Calculated properties

Task: estimate the PBEsol + non-self-consistent spin-orbit coupling on rescaled r²SCAN geometries result for a free-standing 0.71 nm thick (111) film of Au [Fm-3m] (3-atomic-layer slab, ordered N adsorption on the top side at a coverage of 6.8 × 10¹⁴ atoms/cm², conduction along [1-21] at 300 K) (remark: not checked against measurements).
Answer: ballistic conductance per width 5.34 G₀/nm, ballistic conductance per cross-sectional area 0.585 ×10¹⁵ S/m², ratio to the bulk's ballistic conductance per area 0.662, ratio to the bulk's conductivity (at the same constant relaxation time) 0.373 and ratio to the clean film's ballistic conductance (along the same crystal direction) 0.636

Q: What does r²SCAN+rVV10 give for the etch step *PH + HF(g) → F (on 1 In) + *PH-H (HF splitting its H-F bond; once the site has reacted with 1 HF) on clean InP(110) surface (in-plane cell area of 1.47 nm²) (remark: its k-points omit Γ, so the gap may be too wide)?
A: The highest occupied level of the slab (before the step, relative to vacuum) is -5.92 eV and the lowest unoccupied level of the slab (before the step, relative to vacuum) is -4.02 eV.